First-principles data

tetragonal Pb2ZrTiO6(110) [perovskite (100)] with a tetragonal NbGa3(001) overlayer | r2SCAN+rVV10 with HSE06 band edges (remark: this method failed a lab check: a barrier's change between two metals on one substrate) | electron injection barrier: 0.46 eV | hole injection barrier: 2.65 eV
orthorhombic FeSe2(010) with an orthorhombic Cu3Sn(100) overlayer | r2SCAN+rVV10 with HSE06 band edges (remark: this method failed a lab check: a barrier's change between two metals on one substrate) | electron injection barrier: 0.99 eV | hole injection barrier: 0.57 eV